Simulation summary

r2SCAN-L run on monoclinic Pb3S2Te in C2/c, No. 15 (remark: doubtful) finished: electron effective mass = 0.17 m0
HSE run on triclinic Pd13B2 in P-1, No. 2, cadmium dopant on a palladium site (site 6 of 7), on 1 of 26 sublattice sites finished: density of states within about 0.4 eV of the Fermi energy = 0.378 states/eV per atom
r²SCAN run on TiVAl2 in P4/mmm, (110) surface, 5.8 Å film (remark: doubtful) finished: mean nearest-neighbor separation = 2.711 Å, film thickness (nucleus to nucleus) = 3.970 Å, shortest interatomic distance = 2.614 Å
HSEsol run on Mg2SiO4 in Cmc21, Ir substituting for Mg (4-fold site), 1 in 12 finished: calculated largest eigenvalue gap in the neighborhood of the Fermi level = 3.131 eV, calculated energy gap between occupied and unoccupied states = 3.131 eV, net magnetic moment of the simulation cell (spin only) = 1 μ_B, maximum atom-resolved spin moment = 0.578 μ_B [observed: undoped Mg2SiO4 (forsterite, Pnma): band gap 8.7 eV (300 K, normal-incidence specular reflectance)]
r2SCAN+rVV10 run on CrSnO2 in R-3m, N substituting for O, 1 in 14 (remark: doubtful) finished: net magnetic moment of the simulation cell (spin only) = 20.82 μ_B
MS-B86bl run on ZrTiSn, (001) film, about 8 Å thick (on the ordered crystal's own axes), with Ga for the outermost Sn finished: density of states within about 0.2 eV of the Fermi energy = 0.684 states/eV per atom, spin polarization ratio near the Fermi energy = 6.19 %, maximum atom-resolved spin moment = 0.740 μ_B
HSE run on RbGeVCl6 in P312, (11-20) surface, 6.5 Å film finished: calculated band gap = 3.10 eV
PET-OMat-S (machine-learned potential) run on TaRu3Co2Al4 in Amm2, neutral Ru vacancy (next to 4 Al, 2 Co, 4 Ru and 4 Ta), 40-atom cell, from the pure elements finished: formation energy E_f = 2.01 eV
MACE-MPA-0 (machine-learned potential) run on hexagonal Sc3Zn4Sn2 in P-62m, No. 189 finished: elastic stiffness constant C44 = 58.27 GPa, maximum phonon frequency at Γ (simulation cell) = 216.4 cm⁻¹, Poisson's ratio ν_H in the Hill approximation = 0.276, isotropic aggregate V_P = 4.611 km/s, transverse wave speed c_T in a polycrystalline solid = 2.566 km/s, Debye temperature Θ_D from the average sound velocity = 316.3 K
HSE run on TaSe2, antimony dopant on a tantalum site in a sheet, on 1 of 12 sublattice sites (remark: doubtful: it includes the strain energy of another functional's geometry) finished: energy of substitution = 2.64 eV
BEEF-vdW run on tetragonal Ti4Co5Ag in P4/mmm, No. 123 finished: calculated band gap = 0.00 eV
GGA-PBEsol run on CoNi2Zn in I4/mmm, neutral Co vacancy, 32-atom cell finished: average nearest-neighbor outward relaxation at the defect site = -0.011 Å, max. displacement of host atoms = 0.085 Å
r²SCAN run on tetragonal LaY4Au5 in P4/mmm, No. 123, (110) surface, 7.5 Å thin film finished: WF = 3.20 eV
GGA-PBEsol run on monoclinic BaIrRhGa5 in C2/m, No. 12 finished: average volume per atom = 19.2 Å³ per atom
HSE06+D3(BJ) run on trigonal TaSn4Se10 in P-3m1, No. 164, arsenic dopant on a selenium site (site 2 of 5), on 1 of 30 sublattice sites finished: energy of substitution = 1.87 eV
HSE run on monoclinic V3WCr in C2/m, No. 12, (001) surface, 17.5 Å thin film finished: density of states within about 0.2 eV of the Fermi energy = 0.690 states/eV per atom